[r²SCAN+rVV10] tetragonal (P42/nmc) Hf0.5Zr0.5O2 with uncompensated vacancies on 1.56% of the O sites, clamped to the polar phase's (111) plane at +2% biaxial strain, in its own lowest orientation, one quasi-random Hf16Zr16O63 cell (remark: the tetragonal cell is distorted, and is tetragonal only on average): effective coordination number of Hf = 6.4, mean bond length around Hf = 2.126 Å, effective coordination number of Zr = 6.2, mean bond length around Zr = 2.138 Å, effective coordination number of O = 3.2, mean bond length around O = 2.133 Å
[r²SCAN+rVV10] tetragonal Hf0.25Zr0.75O2 in P42/nmc with non-compensating O vacancies at 4.69% of the O sites, fully relaxed, single Zr24Hf8O61 SQS: effective coordination number of Hf = 6.6, mean bond length around Hf = 2.138 Å, effective coordination number of Zr = 6.4, mean bond length around Zr = 2.156 Å, effective coordination number of O = 3.4, mean bond length around O = 2.150 Å
[r²SCAN+rVV10] polar orthorhombic (Pca21) HfO2, (011) film, +1% epitaxial strain: effective coordination number of Hf = 6.8, mean bond length around Hf = 2.137 Å, effective coordination number of O = 3.4, mean bond length around O = 2.136 Å
[r²SCAN+rVV10] non-polar orthorhombic (Pbcn) HfO2 with N on 3.12% of the anion sites and compensating vacancies on 1.56% of the O sites, σ = 0, Hf32O61N2 supercell: effective coordination number of Hf = 5.7, mean bond length around Hf = 2.080 Å, effective coordination number of O = 2.9, mean bond length around O = 2.083 Å, effective coordination number of N = 2.8, mean bond length around N = 2.007 Å